Calculated properties

formula; symmetry; system; theory; remark; result
YScAlN3; Imm2; +3.6% biaxial strain in the (001) plane; r²SCAN; -; "hole conductivity effective mass (directional harmonic mean) 0.463 m₀; strain energy 38.55 meV per atom; mean in-plane normal stress in the tension-positive convention 14.26 GPa"
MgZn4O5; R3m; +2% biaxial strain in the (10-10) plane, other dimensions held; GGA-PBEsol; -; "hole conductivity effective mass (directional harmonic mean) 0.506 m₀; strain energy 8.525 meV per atom; mean in-plane normal stress in the tension-positive convention 5.849 GPa"
ZrSn2S5Se; P3m1; -; PBE+D3(BJ); -; hole conductivity effective mass (directional harmonic mean) 0.623 m₀
B3P2As; Cmc21; -; GGA-PBEsol; -; "hole conductivity effective mass (directional harmonic mean) 0.337 m₀; VRH shear modulus G 150.9 GPa; Young's modulus E in the Hill approximation 344.5 GPa; isotropic Poisson ratio (VRH) 0.141; estimated Vickers hardness (empirical correlation) 22.79 GPa"
ZrSiC2; R3m; -; DFT-LDA; -; hole conductivity effective mass (directional harmonic mean) 0.810 m₀
NaBiTe2; I41/amd; -; GGA-PBEsol; doubtful; hole conductivity effective mass (directional harmonic mean) 0.666 m₀
beta-sodium disulfide; -; -; r²SCAN; -; hole conductivity effective mass (directional harmonic mean) 1.047 m₀
Y2Ga2AlInN6; P1; -0.8% biaxial strain in the (001) plane; r²SCAN; -; hole conductivity effective mass (directional harmonic mean) 1.497 m₀
InAlSb2; P-4m2; -1% biaxial strain in the (110) plane; revPBE; -; hole conductivity effective mass (directional harmonic mean) 0.097 m₀
zinc blende SiGe; F-43m; -; MS2; -; hole conductivity effective mass (directional harmonic mean) 0.190 m₀
alpha-V2O5; Pmmn; -1.5% biaxial strain in the (100) plane; r²SCAN; -; "hole conductivity effective mass (directional harmonic mean) 2.260 m₀; strain energy 2.760 meV per atom; mean in-plane normal stress in the tension-positive convention -2.120 GPa"
K5LiSe3; P-62m; -; PBE+D3; doubtful; hole conductivity effective mass (directional harmonic mean) 2.042 m₀
Zn2Cl3Br; P3m1; -; GLLB-SC; -; hole conductivity effective mass (directional harmonic mean) 0.863 m₀
NaLaSn2O6; P4/mmm; -; GGA-PBEsol; doubtful; hole conductivity effective mass (directional harmonic mean) 2.041 m₀
La2YAlO6; Fm-3m; -; GGA-PBEsol; doubtful; hole conductivity effective mass (directional harmonic mean) 1.091 m₀
Ge5Si9; R3m; -1.5% uniaxial strain along [0001]; GFN1-xTB (tight binding); doubtful: the gap is so narrow that the bands may be inverted; hole conductivity effective mass (directional harmonic mean) 0.215 m₀
WSSe; -; atomically thin sheet, +3.2% biaxial strain in its plane; GGA-PBE; -; "hole conductivity effective mass (directional harmonic mean) 1.615 m₀; strain energy 27.73 meV per atom; mean normal membrane stress (tension positive) 4.484 N/m"
Sc3InAlN5; Cm; -; GGA-PBEsol; -; hole conductivity effective mass (directional harmonic mean) 0.615 m₀
NaInO2; R-3m; +0.8% biaxial strain in the (0001) plane; GGA-PBE; doubtful; hole conductivity effective mass (directional harmonic mean) 1.706 m₀
NaBiHfTiO6; F-43m; -; GGA-PBEsol; doubtful; hole conductivity effective mass (directional harmonic mean) 1.593 m₀
Cu2InAlO4; P-3m1; on the lattice of Cu2GaAlO4; GGA-PBE; doubtful; hole conductivity effective mass (directional harmonic mean) 3.323 m₀
KNaTaNbO6; Pmmm; -1.6% biaxial strain in the (100) plane; GGA-PBEsol; doubtful; hole conductivity effective mass (directional harmonic mean) 1.507 m₀
NaInCl4; R-3m; at 4.5 GPa; PBE+D3(BJ); doubtful; hole conductivity effective mass (directional harmonic mean) 1.926 m₀
TiWO5; I4mm; -; GGA-PBEsol; doubtful; hole conductivity effective mass (directional harmonic mean) 1.434 m₀
Zr3Si3N8; P-6; on the lattice of Ge3Si3N8; GGA-PBE; doubtful; hole conductivity effective mass (directional harmonic mean) 0.715 m₀
InGaAl2O6; Cm; -3% uniaxial strain along [100], other dimensions held; PBE+D3; doubtful; hole conductivity effective mass (directional harmonic mean) 0.875 m₀
Ge3SiO8; P2/m; +2% biaxial strain in the (100) plane, other dimensions held; r²SCAN; -; "hole conductivity effective mass (directional harmonic mean) 1.355 m₀; strain energy 13.60 meV per atom; mean in-plane normal stress in the tension-positive convention 12.38 GPa"
SnZnO2; P4mm; -; PBE+D3(BJ); -; hole conductivity effective mass (directional harmonic mean) 1.059 m₀
SnPtS4; P3m1; +0.8% biaxial strain in the (0001) plane; DFT-LDA; doubtful; hole conductivity effective mass (directional harmonic mean) 1.110 m₀
HfZrCl8; P2; +1.5% biaxial strain in the (001) plane, other dimensions held; r2SCAN+D3(BJ); doubtful; hole conductivity effective mass (directional harmonic mean) 2.118 m₀
ZrSSe; C2/m; -; rev-vdW-DF2; -; hole conductivity effective mass (directional harmonic mean) 0.278 m₀
LaScTa2O8; Cm; -; GGA-PBEsol; doubtful; hole conductivity effective mass (directional harmonic mean) 4.227 m₀